DFT results

r²SCAN+rVV10 gives a surface Ir atom (bonded to 9 Ir, and to O of the adsorbate; 0.1 Å above the adsorbate-free surface's top heavy atom; one of 2 alike) beside the adsorbed product of the step MoO2Cl2 → MoO2Cl* + Cl* on Ir(111) (clean surface) (surface concentration Γ = 0.98 nm⁻²) (remark: the product may have lower forms) a shortest Ir–Ir bond of 2.68 Å, a largest bond length d(Ir–Ir) of 2.84 Å and an iridium–oxygen bond distance to the adsorbate of 2.10 Å.